First-principles data

orthorhombic BaSrZnP2 (001) surface in Cmc2_1, #36 by r2SCAN+rVV10 => surface energy 0.83 J/m2
Zn2SiO4-III in Pnma, (210) surface by DFT (r2SCAN) => surface energy 0.82 J/m2
cubic LiZr2S4 (310) surface in Fd-3m, #227 by r2SCAN+rVV10 => surface energy 0.82 J/m2
distorted infinite-layer CaFeO2 (101) surface by DFT (r2SCAN) => surface energy 0.94 J/m2
hexagonal Hf2Sn (0001) surface in P6_3/mmc, #194 by DFT (r2SCAN) => surface energy 1.66 J/m2
tetragonal CoPdSn4 (201) surface in P4/mmm, #123 by DFT (r2SCAN) => surface energy 0.75 J/m2
orthorhombic Ag2SnTe2S (201) surface in Cmc2_1, #36 by DFT (r2SCAN) (remark: perhaps lowered by a distortion) => surface energy 0.26 J/m2
hexagonal Zr2CSb (10-10) surface in P6_3/mmc, #194 by DFT (r2SCAN) => surface energy 1.47 J/m2
orthorhombic LiSc4Ge4 (101) surface in Pnma, #62 by DFT (r2SCAN) => surface energy 1.24 J/m2
orthorhombic KAlSb4 (102) surface in Pnma, #62 by DFT (r2SCAN) (remark: perhaps lowered by a distortion) => surface energy 0.47 J/m2
Y3Au4Ga7 in C2/m, (001) surface by DFT (r2SCAN) => surface energy 0.98 J/m2
rhombohedral TlBS2 (10-11) surface in R-3c, #167 by r2SCAN+rVV10 => surface energy 0.22 J/m2
tetragonal Ca2YW2O8(AsO4) in I4_1/a, #88, (001) surface plane by r2SCAN+rVV10 => surface energy 0.71 J/m2
rhombohedral SnP2Se3S3 (0001) surface in R3, #146 by r2SCAN+rVV10 => surface energy 0.14 J/m2
rhombohedral Sc3Mo4 (11-20) surface in R-3m, #166 by DFT (r2SCAN) => surface energy 1.82 J/m2
cubic KLaTiNbO6 (210) surface in F-43m, #216 by DFT (r2SCAN) => surface energy 1.34 J/m2
tetragonal MgRu2O6 (100) surface in P4_2/mnm, #136 by DFT (r2SCAN) => surface energy 1.25 J/m2
RbAu3Cd5 in Cmcm, (130) surface by DFT (r2SCAN) => surface energy 0.53 J/m2
monoclinic WMo2O6 (011) surface in P2_1/c, #14 by DFT (r2SCAN) => surface energy 1.71 J/m2
CdAsP in Pna21, (110) surface by DFT (r2SCAN) => surface energy 0.49 J/m2
tetragonal BST 50/50 (201) surface in P4mm, #99 by DFT (r2SCAN) => surface energy 1.23 J/m2
tetragonal Zr2Pd3Cd (001) surface in P4mm, #99 by DFT (r2SCAN) => surface energy 1.49 J/m2
TaCoB2 in Pnma, (001) surface, no spin by DFT (r2SCAN) => surface energy 3.04 J/m2
orthorhombic LiMgIn (131) surface in Cmcm, #63 by DFT (r2SCAN) => surface energy 0.53 J/m2